When tetragonal ordered Hf0.2Zr0.8Zn (P4/mmm, No. 123) (+1.6% uniaxial deformation along [100]) is calculated with r2SCAN, the electronic DOS in a window of about ±0.2 eV centered on the Fermi energy is 0.255 states/eV per atom, the E_strain is 0.943 meV atom⁻¹ and the σ (uniaxial, tension positive) is 1.079 GPa. We ran HSE06 on tetragonal SrIr2P2 (I4/mmm, No. 139) and found that its electronic DOS in a window of about ±0.2 eV centered on the Fermi energy is 0.327 states/eV per atom. We ran r2SCAN+SOC on Zr2PbC (P63/mmc) and found that its electronic DOS in a window of about ±0.2 eV centered on the Fermi energy is 0.397 states/eV per atom. When tetragonal CaMnAsH (P4/nmm, No. 129) (P = 15 GPa) is calculated with r2SCAN, the electronic DOS in a window of about ±0.2 eV centered on the Fermi energy is 0.317 states/eV per atom, the DOS spin polarization near EF is -12.66 % and the maximum site-projected spin moment is 2.052 Bohr magnetons. We ran HSE03 on rhombohedral Zr3MoC4 (R-3m, No. 166) and found that its electronic DOS in a window of about ±0.2 eV centered on the Fermi energy is 0.190 states/eV per atom. When tetragonal Mg4GaSn5 (P4/mmm, No. 123) (+1% uniaxial deformation along [110]) is calculated with r2SCAN, the electronic DOS in a window of about ±0.2 eV centered on the Fermi energy is 0.406 states/eV per atom, the E_strain is 0.214 meV atom⁻¹ and the σ (uniaxial, tension positive) is 0.253 GPa. We ran v2-sregTM on tetragonal PdNi2Si2 (I4/mmm, No. 139) (P = 6 GPa) and found that its electronic DOS in a window of about ±0.2 eV centered on the Fermi energy is 0.593 states/eV per atom. When tetragonal Co4Ni3Ga (I4/mmm, No. 139) (+0.5% isotropic strain within the (001) plane) is calculated with PBEsol, the electronic DOS in a window of about ±0.2 eV centered on the Fermi energy is 1.191 states/eV per atom, the DOS spin polarization near EF is -66.08 %, the maximum site-projected spin moment is 1.456 Bohr magnetons, the E_strain is 0.481 meV atom⁻¹ and the avg. in-plane stress (+ = tension) is 1.366 GPa. We ran HSE06 on cubic BiTe (Fm-3m, No. 225) and found that its electronic DOS in a window of about ±0.2 eV centered on the Fermi energy is 0.743 states/eV per atom and its mean Fermi speed is 12.97 10⁵ m/s. We ran HSE12s on tetragonal LaCdGa2Al4 (P4/mmm, No. 123) and found that its electronic DOS in a window of about ±0.2 eV centered on the Fermi energy is 0.274 states/eV per atom. When trigonal MgCePt2P2 (P-3m1, No. 164) is calculated with HSE06, the electronic DOS in a window of about ±0.2 eV centered on the Fermi energy is 0.215 states/eV per atom. When tetragonal Cu8Si (I4/mmm, No. 139) is calculated with vdW-DF (remark: doubtful: the k-mesh, or the interpolation on it, may be too coarse), the electronic DOS in a window of about ±0.2 eV centered on the Fermi energy is 0.253 states/eV per atom. We ran HSE06 on rhombohedral InMgSb (R3m, No. 160) (-2.4% isotropic strain within the (0001) plane) and found that its electronic DOS in a window of about ±0.2 eV centered on the Fermi energy is 0.293 states/eV per atom. When rhombohedral IrCo4Ni2 (R3m, No. 160) (-1% isotropic strain within the (0001) plane) is calculated with PBEsol, the electronic DOS in a window of about ±0.2 eV centered on the Fermi energy is 1.201 states/eV per atom, the DOS spin polarization near EF is -42.15 %, the maximum site-projected spin moment is 1.667 Bohr magnetons, the E_strain is 4.274 meV atom⁻¹ and the avg. in-plane stress (+ = tension) is -5.980 GPa. We ran r2SCAN on PtTaF6 (Fm-3m) and found that its electronic DOS in a window of about ±0.2 eV centered on the Fermi energy is 1.030 states/eV per atom. We ran r2SCAN+D3(BJ) on monoclinic VReSe3Te (Pm, No. 6) and found that its electronic DOS in a window of about ±0.2 eV centered on the Fermi energy is 0.339 states/eV per atom.